Computed values

m-hafnium oxide, Tc dopant on a Hf site, M_tot = 0 μ_B at q = +3, M_tot = 1 μ_B at q = +2 by HISS => total mass-weighted distortion ΔQ (+3/+2) 2.33 amu^½ Å, largest atom displacement on changing charge state, +3/+2 0.16 Å